DFT results

At the LDA level, hexagonal Mn3Ge in P63/mmc (remark: in its own antiferromagnetic order) shows a total magnetic moment per atom of 0.00 Bohr magnetons per atom. As measured, Mn3Ge (D0_22, I4/mmm) has a saturation moment per atom of 0.23 μB (298 K, composition Mn3.4Ge).
At the SCAN level, rock salt AgCl in Fm-3m shows a formation energy per atom of -0.61 eV per atom. When it is measured, the formation enthalpy is -127.1 kJ/mol, or -0.6587 eV/atom (298 K).
At the B3LYP level, double perovskite Ca2AlNbO6 shows a V/N of 11.3 Å^3/atom.
According to r2SCAN+D4, CeRhAs in Pnma (remark: in its own antiferromagnetic order) has a total magnetic moment per atom of 0.00 Bohr magnetons per atom.